| Formula | Symmetry | Functional | Remark | Ionisation energy by DD-RSH-CAM at the most stable face [eV] | Electron affinity by DD-RSH-CAM [eV] |
|---|---|---|---|---|---|
| anti-Ruddlesden-Popper Ba<sub>4</sub>Bi<sub>2</sub>O(001) surface | - | DD-RSH-CAM, as a correction to r²SCAN | the crystal distorts in a learned potential | 3.71 | 2.59 |
| MgZnS<sub>2</sub>(010) surface | Pna2<sub>1</sub> | DD-RSH-CAM, as a correction to r²SCAN | - | 7.58 | 2.73 |